| crystal | space group | case | theory | remark | IP [eV] |
|---|---|---|---|---|---|
| molybdenum ditelluride | - | free-standing 2D crystal | SCAN | - | 4.99 |
| YSc4N5(010) surface | Immm | film 4.6 angstroms in thickness | PBE | - | 3.19 |
| AlB3P4 | - | free-standing 2D crystal | PBEsol | - | 5.27 |
| WAsBr | - | P_As in a sheet, biaxially strained in plane by +2%, doped at 1 in 12 | LDA | doubtful | 6.06 |